formula & case & functional & Li–I distance [angstrom] \\
\hline
gaseous LiI⁺ & doublet, cation of: lithium iodide & ωB97X-D3(BJ) & 2.642 \\